Q: What does ωB97X-D3(BJ) give for gaseous WHCl2⁻ (quintet, anion of: dichlorohydridotungsten)?
A: The W-H distance is 1.733 Å, the shortest W-Cl distance (center to ligand) is 2.395 Å, the longest W-Cl distance (center to ligand) is 2.408 Å, the Cl-W-Cl angle is 149 degrees, the smallest Cl-W-H angle is 94 degrees and the largest Cl-W-H angle is 117 degrees.

Task: estimate the DFT-r2SCAN result for Co diffusing interstitially in orthorhombic HfO2 in Pca21, No. 29 (path: the lowest for long-range travel along one line, charge +3) (remark: a change of spin could lower the barrier; the supercell may bias an open shell's anisotropy; a doubtful electronic state; not checked against measurements).
Answer: migration barrier at a hydrostatic volume change of -1.5% 2.843 eV, migration barrier at a hydrostatic volume change of +1.5% 2.900 eV, migration barrier at -2% biaxial strain in the (001) plane 2.722 eV, migration barrier at +2% biaxial strain in the (001) plane 3.051 eV, migration barrier at -1% strain under uniaxial stress along [100] 2.816 eV and migration barrier at +1% strain under uniaxial stress along [100] 2.946 eV

Task: estimate the ωB97M-V//PBE0-D3(BJ) result for the gas-phase reaction SiMe3(NMe2) + NH3 → SiMe3(NH2) + HNMe2 (remark: not checked against measurements).
Answer: reaction enthalpy at 298 K 1.3 kJ/mol, Gibbs energy of reaction at 298 K and 1 bar -6 kJ/mol, Gibbs energy of reaction at 500 K and 1 bar -12 kJ/mol and Gibbs energy of reaction at 700 K and 1 bar -18 kJ/mol

Q: What does a collision-limit estimate on PBE0-D3(BJ) give for the gas-phase reaction LaCp2(OH) → LaCp2 + OH (remark: not checked against measurements)?
A: The log10 of an upper bound on the high-pressure rate constant in s⁻¹ (200 °C) is -38.9, the log10 of an upper bound on the high-pressure rate constant in s⁻¹ (300 °C) is -29.3 and the log10 of an upper bound on the high-pressure rate constant in s⁻¹ (400 °C) is -22.5.

Q: What does HSE06 on r2SCAN+rVV10 geometries give for polar orthorhombic ZrO2 (space group 29) with cation-site Gd at 6.25% and compensating O vacancies on 1.56% of the O sublattice (biaxially strained (+2%) (111) film, single Zr30Gd2O63 SQS, coherent polarization reversal by exchange of the polar and nonpolar spacer layers) (remark: 4f levels left out)?
A: The calculated band gap (at the transition state) is 5.4 eV.

Q: What does harmonic transition-state theory on rev-vdW-DF2 give for the reaction SiCl3* → SiCl2* + Cl* on Ru(0001) (remark: this method missed its lab check on barriers)?
A: The log10 of the forward rate constant in s⁻¹ (200 °C) is 11.6, the log10 of the forward rate constant in s⁻¹ (300 °C) is 11.9, the log10 of the forward rate constant in s⁻¹ (400 °C) is 12.0 and the log10 of the backward rate constant in s⁻¹ (300 °C, per site at unit coverages) is 4.4.

Task: estimate the ωB97M-V//r2SCAN+rVV10 result for the etch step (*Ge)Ge(OH)3 + H2O(g) → *GeH + Ge(OH)4(g) (H2O breaking the last Ge-Ge back bond; once the site has reacted with 2 H2O) on Si0.5Ge0.5(100)-(2×1), with one H on each dimer atom (1.22 nm² cell) (remark: not checked against measurements; one random arrangement of the alloy).
Answer: adsorption energy before reaction (negative if bound) -0.44 eV, reaction energy (from the separated reactants to the separated products) 0.26 eV, reaction energy (from the separated reactants to the adsorbed products, before desorption) -0.29 eV and desorption energy of the gaseous product 0.55 eV

Task: estimate the transition-state theory on optB88-vdW//r2SCAN+rVV10 result for the reaction MeSO3H → O3SMe* + H* (by O-H scission, opening one of the surface's Si-O bonds; MeSO3H = methanesulfonic acid) on amorphous SiO2 with a methylated surface, used as a model of SiOCH, having 2.8 Si-CH3 and 1.4 OH per square nanometer (surface cell area 1.45 nm², p = 10 Pa) (remark: r2SCAN+rVV10 missed its lab check on sticking probabilities; one patch of a glass that a learned potential made; the slab may have a lower form; with estimated vibrations).
Answer: log10 of the rate constant of the reaction from the adsorbed state in s⁻¹ (250 °C) -2.7